When YCu$_{2}$Sn$_{2}$ (space group #12) is calculated with r²SCAN, the CIELAB lightness L* is 79, the CIELAB a* is 0.00, the b* is 3 and the C* (CIELAB color) is 3.
We ran r²SCAN on MnFe$_{2}$Rh (space group #119) and found that its CIELAB lightness L* is 81, its CIELAB a* is 2, its b* is -2 and its C* (CIELAB color) is 3.
When Au$_{4}$In (space group #74) is calculated with r²SCAN, the CIELAB lightness L* is 87, the CIELAB a* is 1, the b* is 3 and the C* (CIELAB color) is 4.
When Mg$_{2}$Rh$_{3}$Sn (space group #164) is calculated with r²SCAN, the CIELAB lightness L* is 78, the CIELAB a* is 0.00, the b* is 1 and the C* (CIELAB color) is 1.
We ran r²SCAN on Sr$_{7}$Al$_{13}$ (space group #164) and found that its CIELAB lightness L* is 80, its CIELAB a* is -3, its b* is -2 and its C* (CIELAB color) is 3.
We ran r²SCAN on YMg2Zn2 (space group I4/mmm) and found that its CIELAB lightness L* is 84, its CIELAB a* is 1, its b* is 11 and its C* (CIELAB color) is 11.
We ran r²SCAN+rVV10 on LaInSb$_{2}$ (space group #123) and found that its CIELAB lightness L* is 82, its CIELAB a* is 3, its b* is 5 and its C* (CIELAB color) is 6.
When Ti$_{3}$Nb$_{13}$ (space group #38) is calculated with r²SCAN, the CIELAB lightness L* is 77, the CIELAB a* is 2, the b* is -2 and the C* (CIELAB color) is 3.